Simulation summary

Formula, Space group, System, Functional, Remark, Surface energy [J/m2]
Ca2SnO4 (calcium orthostannate), Pbca, (1 1 0) surface, r²SCAN, -, 1.2
Cu3NiTi8(0 0 1) slab, P4/mmm, another cut of the same face, r²SCAN, -, 1.9
Ag9Ge2NO11(1 1 -1) slab, P1, -, r²SCAN, may be polar, 0.4
Ba6Pt2Rh(1 0 2) slab, Pnnm, -, r²SCAN, -, 0.5
Hf3TiN2, Amm2, (031) surface, r²SCAN, -, 2.2
LiGe3AsTe5, Cm, (31-2) surface, r2SCAN+rVV10, -, 0.4
CdHo(2 1 1) slab, Pm-3m, -, r²SCAN, -, 1.2
Ag16Al15BiS24Se8(1 1 0) slab, P1, -, r²SCAN, -, 0.5